DFT results

At the RPBE on r2SCAN geometries level, Re in solid solution in orthorhombic IrSi in Pnma, orthorhombic (Δμ_i ≤ 0 and vacancy E_f ≥ 0 as the only bounds on the rich limits, no limits from other compounds) (remark: the same calculation in r2SCAN missed its lab check) shows an equilibrium activation energy for diffusion by the Ir vacancy mechanism, relative to its most stable site (Ir-rich limit) of 4.27 eV and an activation energy for Ir-vacancy-mediated diffusion at equilibrium under Si-rich conditions, referenced to the most stable site of 2.94 eV.